DFT results

tetragonal Sr2CaWO6 by G₀W₀@r2SCAN (with r2SCAN's spin-orbit coupling added) -> theoretical lowest direct G₀W₀ quasiparticle gap including SOC 5.15 eV, theoretical E_g,dir − E_g (G0W0+SOC) 0.05 eV
xenotime-type ScPO4 by HSE06 -> theoretical minimum vertical gap between the valence and conduction bands 6.99 eV
hexagonal lithium cobalt niobium oxide (Li2Co3NbO8) (space group P63mc), (10-10) facet by HSE06, as a correction to r2SCAN+rVV10 -> ionization potential from the HSE06 hybrid functional 6.46 eV, HSE06 electron affinity 3.00 eV
triclinic scandium zirconium nitride (Sc5Zr4N10) (space group P-1) by r2SCAN -> average volume per atom 12.2 Å3/atom
Ba3Nb4O13 (space group C2/c), (100) surface by r2SCAN (remark: about 0.7 eV more on a face of like energy) -> semilocal EA 1.59 eV, ionization potential (semilocal DFT) 6.27 eV
Mg2ZnSeS2 (space group Cmc21) by r2SCAN -> ε_∞ (r2SCAN) 4.45
monoclinic barium strontium tantalum oxide (Ba5SrTa36O96) (space group C2) by HSE06 -> bandgap calculated with spin–orbit coupling (SOC) 3.79 eV
monoclinic SnW7Si16O48 (space group C2) by r2SCAN+U -> theoretical VBM–CBM gap 1.95 eV